First-principles data

Formula; Symmetry; Functional; Mean distance from V to its 6 nearest neighbours [Å]
VWMo2S6Se2; P1; r2SCAN+D3(BJ); 2.390